Task: estimate the SCAN+rVV10 result for PdSnSe$_4$ (space group #12) (initial symmetry C2/m).
Answer: volume 23.4 Å³ per atom

Task: estimate the HSE result for In$_2$BAs$_3$ (space group #139).
Answer: volume 19.8 Å³ per atom

Task: estimate the optPBE-vdW result for PtNb$_2$Te$_6$ (space group #12) (at a pressure of 2 GPa).
Answer: density of states within about 0.2 eV of the Fermi level 0.272 states/eV per atom

Q: What does DD-PBE0 give for CBrN (space group #107) (at a pressure of 2 GPa)?
A: The calculated band gap is 7.59 eV.

Q: What does HSE give for Ba4HfSn2RuO12 (space group R-3m)?
A: The magnetic moment is 0.10 μB per atom.

Q: What does GGA-PBEsol give for ZrHfCu (space group #123)?
A: The formation energy is -0.15 eV per atom.

Task: estimate the HSE result for In3AlSn4 (space group Cmmm) (remark: doubtful: it includes the strain energy of another functional's geometry).
Answer: formation energy 0.12 eV per atom

Q: What does r²SCAN give for H$_4$MnAs$_3$NS$_6$ (space group #146)?
A: The magnetic moment is 0.33 μB per atom.

Q: What does GGA-PBEsol give for In$_2$Cu$_3$ (space group #166)?
A: The volume is 16.6 Å³ per atom.

Task: estimate the r²SCAN result for Pb$_2$Cd$_3$S$_4$Se (space group #160).
Answer: electron effective mass 0.70 electron masses

Task: estimate the rSCAN result for Cs4Ge2Cl4IBr3 (space group Amm2) (remark: doubtful: it includes the strain energy of another functional's geometry).
Answer: formation energy -1.58 eV per atom

Q: What does r2SCAN+rVV10 give for VReSe$_4$ (space group #8) (at a pressure of 6 GPa)?
A: The volume is 18.4 Å³ per atom.

Q: What does PET-MAD-S 1.6 (machine-learned potential) give for ordered In$_{0.4}$Ga$_{0.6}$P$_{0.4}$Sb$_{0.6}$ (space group #160) (remark: without LO-TO splitting)?
A: The highest zone-center phonon is 344 cm⁻¹.

Task: estimate the r²SCAN result for TiRh2Al (space group P4/mmm).
Answer: volume 14.1 Å³ per atom

Task: estimate the GGA-PBEsol result for Pd$_2$Pt$_4$Ge$_3$ (space group #38) (ε_[010] = +1%, uniaxial).
Answer: density of states within about 0.2 eV of the Fermi level 0.223 states/eV per atom, energy relative to the unstrained cell 0.433 meV/atom and uniaxial stress, positive in tension 0.811 GPa

Task: estimate the r2SCAN+D3(BJ) result for silver(II) hexafluoroantimonate (space group #2).
Answer: bulk modulus 20 GPa

Q: What does r²SCAN give for Mg3Y4Ag (space group P4/mmm) (-1% biaxial strain in the (110) plane)?
A: The lattice constant a is 3.747 Å, the lattice constant c is 14.93 Å, the density is 4.249 g/cm³, the mean distance to the nearest neighbour is 3.202 Å, the shortest distance from Ag to its first shell of neighbours is 3.144 Å and the longest distance from Ag to its first shell of neighbours is 3.179 Å.

Task: estimate the rev-vdW-DF2 result for ZnBi2Te (space group R3m) (on the lattice of ZnSb2Te).
Answer: shear modulus (Hill average) 12.79 GPa, Young's modulus (Hill average) 35.17 GPa, elastic constant C11 68.38 GPa, elastic constant C12 39.29 GPa, elastic constant C13 33.75 GPa and elastic constant C33 72.55 GPa

Q: What does HSE give for Rh$_3$VAs$_4$ (space group #6)?
A: The formation energy is -0.72 eV per atom.

Task: estimate the DFT-LDA result for Cu3Nb2S8 (space group P-3m1).
Answer: density of states within about 0.4 eV of the Fermi level 0.620 states/eV per atom and largest spin moment on one atom 0.000 μB

Task: estimate the r²SCAN result for CuGa$_4$AlTe$_8$ (space group #111).
Answer: calculated band gap 0.58 eV

Q: What does PET-OMat-S (machine-learned potential) give for CoPt6Pd5 (space group Cmmm)?
A: The lowest optical phonon at the zone centre (negative if imaginary) is 73.63 cm⁻¹.

Q: What does SCAN give for AgIn (space group #166) (remark: doubtful: it includes the strain energy of another functional's geometry)?
A: The formation energy is 0.02 eV per atom.

Task: estimate the MS1 result for 2H-niobium disulfide (ε_[1$\bar{1}$00] = -0.75%, uniaxial).
Answer: density of states within about 0.2 eV of the Fermi level 0.871 states/eV per atom

Q: What does r²SCAN give for wolframite-type iron(III) niobate (ε$_{biax}$ = -1% in the (001) plane)?
A: The magnetic moment is 0.83 μB per atom.

Q: What does r²SCAN give for Y$_2$Hf$_3$N$_4$ (space group #164)?
A: The density is 10.06 g/cm³, the mean distance to the nearest neighbour is 2.288 Å, the lattice constant a is 3.298 Å, the lattice constant c is 13.48 Å and the mean distance from the Y site to its 6 nearest neighbours is 2.430 Å.

Task: estimate the EAM (force field) result for TaCoNi$_2$ (space group #123).
Answer: volume 12.0 Å³ per atom

Q: What does GGA-PBEsol give for W$_8$Pt (space group #139) (at a pressure of 16 GPa)?
A: The volume is 15.0 Å³ per atom.

Task: estimate the GGA-PBEsol result for ScB$_3$N$_4$ (space group #38).
Answer: volume 8.0 Å³ per atom

Task: estimate the r2SCAN+D3(BJ)-ATM result for CaPdS$_2$O (space group #63).
Answer: density of states within about 0.2 eV of the Fermi level 0.430 states/eV per atom

Q: What does r²SCAN give for CaMgMo$_2$N$_6$ (space group #1) (ε$_{biax}$ = -1% in the (010) plane)?
A: The electron effective mass is 0.84 electron masses.

Q: What does AM05 give for WCu5 (space group Amm2) (-4.5% biaxial strain in the (100) plane)?
A: The density of states within about 0.2 eV of the Fermi level is 0.506 states/eV per atom.